DFT (r2SCAN) predicts that a monolayer of SnTe isostructural with SnS (at +2% strain along the zigzag axis with the other axis held, in a form with no polar shift, on the polar form's lattice) (remark: not checked against measurements) has an energy relative to the polar form of 47.43 meV per 4-atom cell.
r2SCAN+rVV10 gives an SnS-type monolayer of Si2SeTe (Si and Se above, Si and Te below) (in a form with the polar displacement turned along the zigzag axis, on the polar form's lattice) (remark: not checked against measurements; the gap closes away from the polar form, so it's sensitive to the k-mesh) an energy relative to the polar form of 356.87 meV per 4-atom cell.
r2SCAN+rVV10 predicts that single layer Ge<sub>2</sub>STe of SnS type (upper: Ge and S, lower: Ge and Te) (undisplaced configuration, polar-phase lattice constants) (remark: not checked against measurements; the gap closes away from the polar form, so it's sensitive to the k-mesh) has an energy relative to the polar form of 496.58 meV per 4-atom cell.
DFT (r2SCAN) predicts that SnS-structured monolayer SnGeSSe with Ge and S uppermost and Sn and Se lowermost (displacement rotated to the zigzag direction, cell fixed to the polar phase) (remark: not checked against measurements) has an energy relative to the polar form of 666.71 meV per 4-atom cell.
r2SCAN+rVV10 gives a monolayer of SiS isostructural with SnS (diagonally polarized form, fully relaxed) (remark: not checked against measurements; the gap closes away from the polar form, so it's sensitive to the k-mesh; the gap closes, so it's sensitive to the k-mesh) an energy relative to the polar form of 416.97 meV per 4-atom cell.
DFT (r2SCAN) predicts that an SnS-type monolayer of Pb2STe (Pb and S above, Pb and Te below) (in a form with no polar shift, on the polar form's lattice) (remark: not checked against measurements) has an energy relative to the polar form of 102.97 meV per 4-atom cell.
r2SCAN+rVV10 gives an SnS-type monolayer of SiGeS<sub>2</sub> (Si and S above, Ge and S below) (paraelectric reference structure, own optimized lattice constants) (remark: not checked against measurements; the gap closes away from the polar form, so it's sensitive to the k-mesh) an energy relative to the polar form of 406.42 meV per 4-atom cell.
r2SCAN+rVV10 gives SnS-structured monolayer PbSnSeTe with Sn and Te uppermost and Pb and Se lowermost (displacement rotated to the zigzag direction, cell fixed to the polar phase) (remark: not checked against measurements) an energy relative to the polar form of 1.50 meV per 4-atom cell.
DFT-PBEsol predicts that single layer Pb<sub>2</sub>SeTe of SnS type (upper: Pb and Se, lower: Pb and Te) (diagonally polarized form, fully relaxed) (remark: not checked against measurements) has an energy relative to the polar form of 0.10 meV per 4-atom cell.
r2SCAN+rVV10 gives an SnS-type monolayer of Si2SSe (Si and S above, Si and Se below) (lowest form kept from a search in a 3×1 cell, on the polar form's lattice, space group P1) (remark: not checked against measurements; the gap closes away from the polar form, so it's sensitive to the k-mesh; the gap closes, so it's sensitive to the k-mesh; only roughly relaxed, and may have returned to the polar or another known form) an energy relative to the polar form of -277.00 meV per 4-atom cell.
DFT-PBEsol gives an SnS-type monolayer of SnGeS<sub>2</sub> (Ge and S above, Sn and S below) (in a form that is relaxed from a start with the two planes slid opposite ways, and the metals close together between the chalcogens, on the polar form's lattice) (remark: not checked against measurements) an energy relative to the polar form of 212.06 meV per 4-atom cell.
r2SCAN+rVV10 predicts that SnS-structured monolayer SiGeSeTe with Si and Te uppermost and Ge and Se lowermost (diagonally polarized form, fully relaxed) (remark: not checked against measurements; the gap closes away from the polar form, so it's sensitive to the k-mesh) has an energy relative to the polar form of 47.43 meV per 4-atom cell.
r2SCAN+rVV10 predicts that an SnS-type monolayer of SnGeTe2 (Ge and Te above, Sn and Te below) (second-lowest form kept from a search in a 2×2 cell, on the polar form's lattice, space group Cmm2) (remark: not checked against measurements; only roughly relaxed, and may have returned to the polar or another known form) has an energy relative to the polar form of 49.00 meV per 4-atom cell, a magnitude of the electrostatic potential step across it of 0.33 V and a thickness between its outer atomic planes of 3.00 Å.
r2SCAN+rVV10 predicts that SnS-structured monolayer SnSiSeTe with Si and Te uppermost and Sn and Se lowermost (undisplaced configuration, polar-phase lattice constants) (remark: not checked against measurements; the gap closes away from the polar form, so it's sensitive to the k-mesh) has an energy relative to the polar form of 150.01 meV per 4-atom cell.